molybdenum cobalt nickel silicide Mo$_2$CoNiSi$_2$ (space group R3m)
functional: PET-OMat-S (machine-learned potential)
G$_{VRH}$: 45.89 GPa
Hill-averaged Young's modulus: 126.8 GPa
single-crystal elastic constant C11: 235.0 GPa
single-crystal elastic constant C12: 151.6 GPa
single-crystal elastic constant C13: 148.4 GPa
single-crystal elastic constant C33: 237.2 GPa

ordered Zr$_{0.5}$Ti$_{0.5}$SSe (space group P2/m)
functional: r2SCAN+D3(BJ)
G$_{VRH}$: 26.44 GPa
Hill-averaged Young's modulus: 64.32 GPa
Voigt-Reuss-Hill Poisson ratio ν$_{VRH}$: 0.216

BeCdSnSiP4 (space group I-4)
functional: PET-OMat-S+D3(BJ) (machine-learned potential)
G$_{VRH}$: 41.21 GPa
Hill-averaged Young's modulus: 105.2 GPa
single-crystal elastic constant C11: 113.2 GPa
single-crystal elastic constant C12: 57.15 GPa
single-crystal elastic constant C13: 61.26 GPa
single-crystal elastic constant C33: 119.7 GPa

CoAg$_3$Cu$_2$ intermetallic (space group C2/m)
functional: MACE-MPA-0 (machine-learned potential)
G$_{VRH}$: 31.52 GPa
Hill-averaged Young's modulus: 86.10 GPa
Voigt-Reuss-Hill Poisson ratio ν$_{VRH}$: 0.366
polycrystalline longitudinal sound velocity: 3.978 km/s
transverse elastic wave velocity in the polycrystal: 1.830 km/s
Debye temperature Θ$_D$ from the average sound velocity: 249.0 K

scandium titanium vanadium oxide Sc$_2$TiVO$_6$ (space group R3)
functional: DFT-PBEsol
remark: not the ground state
G$_{VRH}$: 82.04 GPa
Hill-averaged Young's modulus: 216.4 GPa
single-crystal elastic constant C11: 324.5 GPa
single-crystal elastic constant C12: 175.2 GPa

BaCaPtAl intermetallic (space group R3m)
functional: PET-MAD-S 1.6 (machine-learned potential)
G$_{VRH}$: 15.22 GPa
Hill-averaged Young's modulus: 39.60 GPa
single-crystal elastic constant C11: 64.96 GPa
single-crystal elastic constant C12: 30.07 GPa
single-crystal elastic constant C13: 17.71 GPa
single-crystal elastic constant C33: 45.88 GPa

niobium molybdenum ruthenium carbide NbMoRuC (space group P-6m2)
functional: PET-MAD-S 1.6 (machine-learned potential)
G$_{VRH}$: 103.5 GPa
Hill-averaged Young's modulus: 274.0 GPa
single-crystal elastic constant C11: 430.1 GPa
single-crystal elastic constant C12: 135.1 GPa
single-crystal elastic constant C13: 183.9 GPa
single-crystal elastic constant C33: 483.6 GPa

Ag$_8$Cu intermetallic (space group R-3)
functional: MEAM (force field)
G$_{VRH}$: 34.71 GPa
Hill-averaged Young's modulus: 94.65 GPa
single-crystal elastic constant C11: 174.5 GPa
single-crystal elastic constant C12: 90.86 GPa
single-crystal elastic constant C13: 80.25 GPa
single-crystal elastic constant C33: 188.5 GPa

As$_2$Bi$_3$Ca$_3$PSSe$_2$ (space group P1)
functional: DFT-HSE06
G$_{VRH}$: 33.70 GPa
Hill-averaged Young's modulus: 83.38 GPa
energy of mixing ΔE$_{mix}$ (reference states: Ca$_3$Bi$_3$As$_2$PS$_3$ and Ca$_3$Bi$_3$As$_2$PSe$_3$, both in space group Cm): 2.240 meV atom⁻¹
Voigt-Reuss-Hill Poisson ratio ν$_{VRH}$: 0.237
polycrystalline longitudinal sound velocity: 4.079 km/s
transverse elastic wave velocity in the polycrystal: 2.394 km/s

Bi2Sb2S3Te3 (space group Pm)
functional: PET-OMAD-S+D3(BJ) (machine-learned potential)
G$_{VRH}$: 19.95 GPa
Hill-averaged Young's modulus: 50.96 GPa
Voigt-Reuss-Hill Poisson ratio ν$_{VRH}$: 0.277

zinc tin tungsten oxide ZnSnWO$_6$ (space group P-31c)
functional: SevenNet-0 (machine-learned potential)
G$_{VRH}$: 65.57 GPa
Hill-averaged Young's modulus: 173.6 GPa
single-crystal elastic constant C11: 254.3 GPa
single-crystal elastic constant C12: 140.5 GPa
single-crystal elastic constant C13: 121.2 GPa
single-crystal elastic constant C33: 212.2 GPa

ordered Cs$_{0.5}$Rb$_{0.5}$NaCuP (space group Pm)
functional: DFT-PBEsol
G$_{VRH}$: 10.51 GPa
Hill-averaged Young's modulus: 26.88 GPa
frequency of the highest optical mode at Γ in the computed cell: 364.6 cm-1
energy of mixing ΔE$_{mix}$ (reference states: CsNaCuP and RbNaCuP, both in space group P21/m): 4.086 meV atom⁻¹
Voigt-Reuss-Hill Poisson ratio ν$_{VRH}$: 0.279
polycrystalline longitudinal sound velocity: 3.111 km/s

La$_4$SSbSe$_2$ (space group Fmmm)
functional: PET-MAD-S 1.6 (machine-learned potential)
G$_{VRH}$: 32.89 GPa
Hill-averaged Young's modulus: 84.53 GPa
frequency of the highest optical mode at Γ in the computed cell: 207.9 cm-1
energy of mixing ΔE$_{mix}$ (reference states: La$_4$SbSe$_3$ and La$_4$SbS$_3$, both in space group Pmmm): 10.49 meV atom⁻¹
Voigt-Reuss-Hill Poisson ratio ν$_{VRH}$: 0.285
polycrystalline longitudinal sound velocity: 4.216 km/s

Cu$_2$MgS$_2$SiTe$_2$ (space group Fmm2)
functional: MACE-MPA-0 (machine-learned potential)
G$_{VRH}$: 18.53 GPa
Hill-averaged Young's modulus: 49.51 GPa
frequency of the highest optical mode at Γ in the computed cell: 392.6 cm-1
Voigt-Reuss-Hill Poisson ratio ν$_{VRH}$: 0.336
polycrystalline longitudinal sound velocity: 4.118 km/s
transverse elastic wave velocity in the polycrystal: 2.046 km/s

AcLaSe$_3$TeTl$_2$ (space group Pm)
functional: SevenNet-l3i5 (machine-learned potential)
G$_{VRH}$: 12.50 GPa
Hill-averaged Young's modulus: 32.38 GPa
frequency of the highest optical mode at Γ in the computed cell: 128.8 cm-1
energy of mixing ΔE$_{mix}$ (reference states: AcLaTl$_2$Se$_4$ and AcLaTl$_2$Te$_4$, both in space group P2/m): -1.686 meV atom⁻¹
Voigt-Reuss-Hill Poisson ratio ν$_{VRH}$: 0.295
polycrystalline longitudinal sound velocity: 2.554 km/s

yttrium germanide Y$_2$Ge$_5$ (space group Pmmn)
functional: PET-OMat-S (machine-learned potential)
G$_{VRH}$: 38.61 GPa
Hill-averaged Young's modulus: 98.43 GPa
Voigt-Reuss-Hill Poisson ratio ν$_{VRH}$: 0.275
polycrystalline longitudinal sound velocity: 4.533 km/s
transverse elastic wave velocity in the polycrystal: 2.527 km/s
Debye temperature Θ$_D$ from the average sound velocity: 302.6 K